First-principles data

Compound; System; Theory; Remark; Lower limit of log10 of the uptake-rate ratio Mo(110)/SiO2 at 150 °C; Lower limit of log10 of the uptake-rate ratio Mo(110)/SiO2 at 250 °C; Upper limit of log10 of the uptake rate on Mo(110) over that on SiO2 at 150 °C; Upper limit of log10 of the uptake rate on Mo(110) over that on SiO2 at 250 °C
bare Mo(110) vs. a-SiO2 (4.1 OH/nm²); "initial uptake of Mo(CO)6 after the inhibitor CF3COOH (100 Pa; a full layer wherever it stays), p_precursor = 10 Pa"; transition-state theory on r2SCAN+rVV10 (no better than guessing on published processes); "this method missed its lab check on sticking probabilities; first steps on ideal surfaces, not a film's selectivity; one patch of a glass that a learned potential made; the limits are for a further step that takes 1 s or no time; the slab has a lower form; this approach missed its lab check on selectivity; uptake on Mo(110) is rough"; -8.9; -10.0; -4.4; -4.2